Q: What does r2SCAN give for YZrFe4Si4 (space group P4/mmm)?
A: The mean spins with what they induce (Fe) is 2.51 μB.

Q: What does r2SCAN give for trigonal KMnTc<sub>2</sub>O<sub>8</sub> (space group P-3m1)?
A: The mean spins with what they induce (Mn) is 3.99 μB.

Task: estimate the r2SCAN result for tetragonal ScV<sub>2</sub> (space group I4/mmm) (remark: With all its spins parallel, the crystal lies 34 meV per spin above this order in r2SCAN, which is far less than in the model. So its spins don't follow the model, and none of these values can be relied on).
Answer: mean spins with what they induce (V) 1.71 μB

Task: estimate the r²SCAN+U result for EuCuIn4 (space group Cmcm).
Answer: mean spins with what they induce (Eu) 7.09 μB

Q: What does r2SCAN give for ZnMnGa4S8 (space group P-4)?
A: The mean spins with what they induce (Mn) is 5 μB.

Q: What does r²SCAN+U give for rhombohedral Ba<sub>2</sub>Nb<sub>3</sub>WO<sub>12</sub> (space group R-3m)?
A: The mean spins with what they induce (W) is 1 μB.

Task: estimate the r2SCAN result for tetragonal LaMnPdSi<sub>2</sub> (space group I-4m2).
Answer: mean spins with what they induce (Mn) 4.04 μB

Q: What does r2SCAN give for Tl2RuF6 (space group #12)?
A: The mean spins with what they induce (Ru) is 2 μB.

Q: What does r²SCAN+U+rVV10 give for KLiMoCl6 (space group Cc)?
A: The mean spins with what they induce (Mo) is 2 μB.

Task: estimate the r2SCAN result for orthorhombic La<sub>2</sub>CrN<sub>3</sub> (space group Immm).
Answer: mean spins with what they induce (Cr) 2.66 μB

Task: estimate the r²SCAN+U+rVV10 result for monoclinic CsKCuBr<sub>4</sub> (space group P2<sub>1</sub>/m).
Answer: mean spins with what they induce (Cu) 1 μB

Q: What does r2SCAN give for triclinic AgBiVO<sub>5</sub> (space group P-1)?
A: The mean spins with what they induce (Ag) is 0.79 μB.